DFT results

According to GGA-PBEsol, TiO2 in the rutile structure with Ti partially replaced by La and Sb (1 and 1, respectively, in 16 formula units) (most stable of the configurations considered, sp. gr. P1, a ≤ b (ideal rutile axes), single domain at 0 K, cell fixed at its stress-free shape and volume) (remark: the same calculation in r2SCAN+rVV10 missed its lab check; the rutile cell is partly reconstructed; the rutile cell can't hold a distortion that may lower it; seems to include a switch that may be irreversible; the cell is polar, so this may be a frozen ferroelectric's response; undoped rutile TiO2 comes out much too soft) has a ΔD/(ε0 ΔE) along c between E = ±1 MV/cm of 248, a dielectric polarization induced by a c-axis bias of 1 MV/cm of the stiffer polarity of 11.20 μC/cm², a Wst at 1 MV/cm (along c, stiffer sense) of 5.44 J/cm³, a ΔPc at 1 MV/cm (E ∥ c, softer sense) of 32.61 μC/cm² and a c-axis energy storage density (ESD) at 1 MV/cm for the softer polarity of 5.76 J/cm³.
At the LDA level, SrZrO3 perovskite with 2 Er on Zr sites and 1 oxygen vacancy per 8 f.u. (minimum-energy configuration among those sampled, fully optimized, Pm symmetry, a ≤ b ≤ c in pseudocubic notation, monodomain, clamped-cell response at 0 K) (remark: not checked against measurements; the cell is polar, so this may be a frozen ferroelectric's response) shows a dielectric constant along a between fields of ±1 MV/cm of 35.5, a field-induced polarization along a at 1 MV/cm of 3.06 μC/cm² and an ESD at 1 MV/cm along a of 1.52 J/cm³.
According to LDA, perovskite CaTiO3 with 1 Sr for Ca and 1 Hf for Ti in 8 formula units (one quasi-random cell, stress-free, space group P1, pseudocubic axes a ≤ b ≤ c, single domain at 0 K and fixed strain) (remark: the same calculation in r2SCAN+rVV10 missed its lab check; the perovskite cell's tilts and polarity may come from its cation order; the cell is polar, so this may be a frozen ferroelectric's response; r2SCAN+rVV10 overestimates undoped CaTiO3's permittivity) has a dielectric constant along a between fields of ±1 MV/cm of 139, an induced polarization along the a axis at 1 MV/cm for the stiffer field polarity of 12.18 μC/cm², a volumetric energy density on charging to 1 MV cm⁻¹ in the dielectrically stiffer sense along a of 5.11 J/cm³, a dielectric polarisation induced along a by a 1 MV cm⁻¹ field in the higher-permittivity sense of 12.19 μC/cm² and a capacitive energy density at an a-axis electric field of 1 MV/cm with the softer polarity of 4.70 J/cm³.
At the r²SCAN+rVV10 with PBEsol's Born charges and ε∞ level, the perovskite phase of LaLuO3 ((110) thin film at a biaxial misfit strain of +2%, Pnma symmetry, a ≤ b in pseudocubic notation, single-domain state at 0 K, mechanically clamped) (remark: not checked against measurements) shows a secant permittivity along the film normal between ±1 MV/cm of 29.1, a change in out-of-plane polarization from 0 to 1 MV/cm of 2.49 μC/cm² and a capacitive energy density at 1 MV/cm (E ⊥ film plane) of 1.26 J/cm³.